We ran r²SCAN on TaCo2Al5 [No. 139] and found that its shear modulus is 117 GPa and its Young's modulus is 283 GPa.

When BeSeO4 [I-4] is calculated with derived from diffusion Monte Carlo on cohesion (with LDA's fixed nodes) and from the RPA on formation and cohesion (on r2SCAN's orbitals), the shortfall of the RPA's cohesive energy is 0.23 eV per atom.

We ran r²SCAN on hexagonal ZrO and found that its formation energy is -2.90 eV per atom.

We ran r²SCAN on LiFeAlH6 [No. 146] and found that its bulk modulus is 56 GPa.

We ran r²SCAN on inverse Heusler Fe2CoGa and found that its shear modulus is 58 GPa and its Young's modulus is 157 GPa.

We ran r2SCAN+rVV10 on Fe3CoGa [No. 166] and found that its density is 8.42 g/cm³, its energy above competing phases is 39 meV/atom, its cohesive energy is 4.70 eV/atom and its states at Fermi level is 0.60 per eV per atom.

When BaRuO4 [No. 88] is calculated with r²SCAN, the formation energy is -1.81 eV per atom.

When the (013) surface of ReCoBe [Imma] is calculated with r²SCAN, the surface energy is 3.17 J/m².